Simulation summary

formula & symmetry & functional & mean atomic volume [Å³/atom] \\
\hline
Li$_2$(N$_3$)Br & Ibam & DFT-PBE & 17.9 \\
K$_2$BeFeO$_4$ & I$\bar{4}$ & DFT (r2SCAN) & 13.1 \\
Zr8Mo4O15(O2)(PO4)8 & P1 & hybrid DFT (HSE06) & 16.4 \\
CuAsF$_6$ & R$\bar{3}$m & DFT (r2SCAN) & 12.9 \\